{"compound": "single V adatom on the Al(100) surface", "method": "transition-state theory on r2SCAN+rVV10", "remark": "this method missed its lab check on barriers", "rate per path of hopping in the easiest direction (25 °C) [s⁻¹]": 0.022, "rate per path of hopping in the easiest direction (100 °C) [s⁻¹]": 16, "rate per path of hopping in the easiest direction (250 °C) [s⁻¹]": 31000, "rate per path of hopping in the easiest direction (400 °C) [s⁻¹]": 2e+06}
{"compound": "interstitial H near the interface of pseudomorphic Al0.5Ga0.5N on GaN(0001)", "system": "2.7 Å into the GaN from interface 1, the Ga face, (0001), of GaN against Al0.5Ga0.5N, bonded to 1 N at charge +1, bonded to 3 Ga at charge -1", "method": "HSE", "remark": "one site in one model; this method missed its lab check", "isotropic H-1 hyperfine coupling of the atom with the most spin (charge state 0) [MHz]": 1200.5}
{"compound": "reaction Cu(P(CH3)3)(acac)* → Cu(CH3C(O)CHC(CH2)O)(P(CH3)3)* + H* on Al-terminated θ-CuAl2(001) precovered with 5.5 CH3 per nm²", "system": "1.83 nm² cell, acac: acetylacetonate", "method": "harmonic transition-state theory on r2SCAN+rVV10//rev-vdW-DF2", "remark": "the same calculation in rev-vdW-DF2 missed its lab check on clean surfaces' barriers; the surface itself rearranges; the layer rearranges into a higher form than its reference, and a lower one may exist; may be too fast, as any rise to the separated fragments isn't counted", "log10 of the reaction probability per collision from the gas (300 °C, if the layer doesn't block it)": 0.0}
{"compound": "C2H4 adsorbate on bixbyite Y2O3(111) bearing 3.1 bridging F per nm² from fluorination", "system": "coverage 0.52 × 10¹⁴ cm⁻², molecular state", "method": "HSE06-D3//r2SCAN+rVV10", "remark": "not checked against measurements", "adsorption energy (negative if bound) [eV]": -0.63}
{"compound": "interstitial In near the interface of amorphous Al2O3 on amorphous InGaZn4O7", "system": "6.4 Å into the amorphous InGaZn4O7 from interface 1, bonded to 5 O at charge +3, Fermi level at the VBM of amorphous InGaZn4O7, against tetragonal In", "method": "HISS", "remark": "one site in one model; includes a wider rearrangement of the stack; the defect moves or rebonds away from this site; not converged with the cell's size; a hybrid's energy for a metal is a doubtful reference; not checked against measurements", "formation energy (charge +3) [eV]": -7.81}
{"compound": "wurtzite aluminium nitride", "system": "As_Al center, defect charge -1, spin moment 1 μ_B, n_def = 1×10²⁰ cm⁻³, scattering by free carriers excluded, direction-averaged", "method": "PBEsol (partly with r2SCAN force constants) + T-matrix and Boltzmann transport", "remark": "the same calculation in r2SCAN missed its lab check on dopants that give free carriers; the defect's scattering is probably a little low; leaves out scattering by the defect's spin or reorientation; from a small supercell, whose images affect the defect strongly", "lattice thermal conductivity at 200 K [W/(m K)]": 125, "lattice thermal conductivity at 400 K [W/(m K)]": 77.4, "lattice thermal conductivity at 600 K [W/(m K)]": 58.5}
{"compound": "amorphous Ga-Zn oxide (Ga:Zn = 1:1)", "system": "Ga atom (bonded to 4 O at 1.81 to 1.95 Å) (the lower in coupling of 2 such), defect-free, quenched sample 5", "method": "r2SCAN with semicore states", "remark": "such values missed their lab check; a learned potential made the glass", "quadrupole coupling C_Q of ⁷¹Ga [MHz]": -19.0}
{"compound": "monoclinic hafnium(IV) oxide", "space_group": "#14", "system": "Ni_i center, M_tot = 1 μ_B at q = +1, M_tot = 0 μ_B at q = 0", "method": "HISS", "remark": "a lower electronic state was found; one vibration describes it poorly; the host also self-traps holes; such values missed their lab check", "emission width at 0 K (hole capture at charge 0) [eV]": 0.39}
{"compound": "hexagonal La2O3", "space_group": "P-3m1", "system": "C on O's site, net spin 1 μB at charge +1 and 2 μB at charge 0, in a metastable form at charge 0", "method": "HSE", "remark": "one charge is never the lowest (negative U); the host also self-traps holes; from an extrapolated curve; such barriers missed their lab check, and real ones can be far lower", "Marcus capture barrier (hole capture at charge 0) [eV]": 2.42}
{"compound": "the reaction Ru(C2H5)Cp(CO)2* + O* → Ru(C2H5)(CO)2* + cyclo[CH(O)CHCHCHCH]* on Ru(0001) precovered with 5.0 O per nm²", "system": "1.59 nm² cell", "method": "optB88-vdW//rev-vdW-DF2", "remark": "the same calculation in rev-vdW-DF2 missed its lab check on clean surfaces' barriers; the barrier may be too high, as the path starts above the reactants' lowest state; only an estimate, as no saddle converged", "activation barrier from the separately adsorbed reactants [eV]": 1.90}
{"compound": "α-aluminum(III) oxide", "system": "(Zn_Al–Zr_Al) defect complex, charge +1, spin 1/2, about C1 symmetry, nucleus: Zr with 6 O at 1.96 to 2.19 Å, part of the defect, 4.28 Å from the atom with the most spin", "method": "PBEsol on HSE06 geometries", "quadrupole coupling eQVzz/h of ⁹¹Zr [MHz]": -32.6, "net spin on the atom (in its Voronoi cell) [electrons]": -0.001}
{"compound": "interstitial H near the interface of SiO2 on relaxed Si0.5Ge0.5(001)", "system": "d = 0.3 Å from interface 1 into Si0.5Ge0.5, q = +1: 2 Si neighbours, q = -1: 1 Si neighbours", "method": "HISS", "remark": "one site in one model; the same calculation in HSE06 missed its lab check", "effective correlation energy U (charge 0) [eV]": -0.33}
{"compound": "the reaction Ti(C6H6)2(g) + 3/2 N2H4(g) → TiN(s) + 2 C6H6(g) + 2 NH3(g)", "method": "optB88-vdW//rev-vdW-DF2", "remark": "this method missed its lab check, putting depositions too far uphill", "electronic reaction energy [eV]": -5.88, "reaction free energy with each gas at 1 bar (200 °C) [eV]": -6.88, "reaction free energy with each gas at 1 bar (300 °C) [eV]": -7.07, "reaction free energy with each gas at 1 bar (400 °C) [eV]": -7.26}
{"compound": "Br segregated at the Σ3 (111)[1-10] symmetric tilt grain boundary in fcc Cu", "system": "one solute per 0.66 nm² of boundary area", "method": "RPBE", "remark": "only its sign in r2SCAN was checked against measurements", "Rice-Wang change in the work of separation per solute atom (negative if embrittling) (solute at its most stable site on either fracture surface) [eV]": -3.72}
{"compound": "hexagonal gallium mononitride", "system": "(Ge_Ga–P_N) defect complex, charge state +1, Cs symmetry", "method": "PBEsol at r2SCAN's lattice", "bond length P-Ge (at the defect) [Å]": 2.180}
{"compound": "polar orthorhombic (Pca21) HfO2 with Gd on 12.5% of the cation sites and compensating vacancies on 3.12% of the O sites", "system": "(001) film at -2% biaxial strain, one quasi-random Hf28Gd4O62 cell, uniform polarization reversal with oxygen crossing the cation planes, through Pbcm", "method": "HSE06 on r2SCAN+rVV10 geometries", "remark": "not checked against measurements", "switching barrier [meV per formula unit]": 204.5}